Simulation summary

Task: estimate the DFT (LDA) result for Sr-Si co-doped wurtzite GaN with 4.17% Sr and 4.17% Si on the cation sites (zero pressure, single Ga44Sr2Si2N48 SQS realization, lowest switching path found with all atoms free to move independently, 48 f.u.) (remark: not checked against measurements).
Answer: switching barrier 111.6 meV per formula unit

Q: What does DFT (LDA) give for Mg-Hf co-doped wurtzite AlN with 8.33% Mg and 8.33% Hf on the cation sites ((0001)-oriented film at -3% biaxial strain, single Al40Mg4Hf4N48 special quasirandom structure, lowest unconstrained polarization-switching path found for 48 formula units) (remark: not checked against measurements)?
A: The switching barrier is 96.0 meV per formula unit.

Q: What does DFT (PBEsol) give for polar o-phase ZrO2 (Pca2_1) doped with Mg on 3.12% of cation sites, with 1.56% of the O sites vacant for charge compensation and a further 1.56% vacant uncompensated (zero stress, single Zr31MgO62 SQS, homogeneous polarization switching via Pbcm, O ions crossing the cation planes) (remark: not checked against measurements)?
A: The switching barrier is 124.8 meV per formula unit, the energy of the reversed state relative to the start, with the dopants left in place is 8.4 meV per formula unit and the spontaneous polarization (half the charge switched along c) is 65.3 μC/cm².

Task: estimate the r2SCAN+rVV10 result for polar orthorhombic (Pca21) Hf0.5Zr0.5O2 with Ca on 3.12% of the cation sites and Ta on 6.25% of the cation sites (stress-free, one quasi-random Zr15Hf14Ta2CaO64 cell, uniform polarization reversal through the tetragonal structure) (remark: not checked against measurements).
Answer: switching barrier 55.7 meV per formula unit, energy of the reversed state relative to the start, with the dopants left in place -4.1 meV per formula unit and spontaneous polarization (half the charge switched along c) 54.0 μC/cm²

Task: estimate the HSE06 on r2SCAN+rVV10 geometries result for polar orthorhombic Hf0.5Zr0.5O2 (space group 29) with cation-site Ba at 3.12% and compensating O vacancies on 1.56% of the O sublattice ((111)-oriented film at -2% biaxial strain, single Zr16Hf15BaO63 special quasirandom structure, lowest unconstrained polarization-switching path found for 32 formula units) (remark: not checked against measurements).
Answer: switching barrier 29.2 meV per formula unit

Task: estimate the DFT (PBEsol) result for polar orthorhombic (Pca21) Hf0.75Zr0.25O2 with Sr on 3.12% of the cation sites and compensating vacancies on 1.56% of the O sites (stress-free, one quasi-random Hf23Zr8SrO63 cell, uniform polarization reversal with the polar and spacer layers swapping roles) (remark: not checked against measurements; another path to the same state is lower).
Answer: switching barrier 96.0 meV per formula unit

Task: estimate the DFT (r2SCAN) result for polar o-HfO2 with 12.5% of the cations replaced by Y, placed by filling adjacent cation planes normal to its b axis in turn, and 3.12% of the O sites vacant for compensation (Hf28Y4O62 cell at zero stress, most favorable ferroelectric switching path found without constraints in 32 formula units) (remark: not checked against measurements).
Answer: switching barrier 44.3 meV per formula unit

Task: estimate the DFT (PBEsol) result for Pca2₁ Hf0.5Zr0.5O2 with Al on 6.25% and W on 3.12% of the cation sites (zero stress, single Zr15Hf14Al2WO64 SQS cell, homogeneous polarization switching with polar and spacer layers interchanged) (remark: not checked against measurements; another path to the same state is lower).
Answer: switching barrier 54.1 meV per formula unit

Task: estimate the r2SCAN+rVV10 result for Zn-Hf co-doped wurtzite Al0.75Sc0.25N with 8.33% Zn and 8.33% Hf on the cation sites (stress-free, single Al28Sc12Hf4Zn4N48 special quasirandom structure, collective polarization reversal through the hexagonal-BN-like intermediate) (remark: not checked against measurements).
Answer: switching barrier 77.8 meV per formula unit, energy of the reversed state relative to the start, with the dopants left in place 5.7 meV per formula unit and spontaneous polarization (half the charge switched along c) 108.5 μC/cm²

Q: What does DFT (PBEsol) give for Mg-Si co-doped wurtzite GaN with 8.33% Mg and 8.33% Si on the cation sites ((0001) film, 0% biaxial strain, Ga40Mg4Si4N48 SQS cell, homogeneous polarization switching via the h-BN-like structure) (remark: not checked against measurements)?
A: The switching barrier is 515.7 meV per formula unit, the energy of the reversed state relative to the start, with the dopants left in place is 2.1 meV per formula unit and the spontaneous polarization (half the charge switched along c) is 134.5 μC/cm².

Q: What does DFT (PBEsol) give for wurtzite Al0.67Sc0.33N with Si on 4.17% of the cation sites and C on 4.17% of the anion sites (stress-free, one quasi-random Al30Sc16Si2C2N46 cell, lowest unconstrained path found for polarization reversal in 48 formula units) (remark: not checked against measurements)?
A: The switching barrier is 61.9 meV per formula unit.

Task: estimate the DFT (r2SCAN) result for Mg-Si co-doped wurtzite AlN with 8.33% Mg and 8.33% Si on the cation sites ((0001)-oriented film at 0% biaxial strain, single Al40Mg4Si4N48 special quasirandom structure, lowest unconstrained polarization-switching path found for 48 formula units) (remark: not checked against measurements).
Answer: switching barrier 79.6 meV per formula unit